trigonal Te (space group P3121), interstitial Ni / r²SCAN+rVV10 (remark: a lower state may be missing) / unpaired electrons (charge +1) 1 / unpaired electrons (charge 0) 0.0 / local moment on the Ni atom (charge +1, in its PAW sphere) 0.46 μB
one Sb atom on free-standing monolayer 1H-MoS2 with O in place of both S atoms of one column, at the transition state for passing through / r²SCAN+rVV10 (remark: the saddle is unconfirmed) / distance from the sheet's mid-plane 0.48 Å / Bader charge of Sb 1.19 e / Hirshfeld moment of Sb 0.15 μB / net spin moment 1 μB / shortest Sb-O distance 1.97 Å / shortest Sb-Mo distance 2.51 Å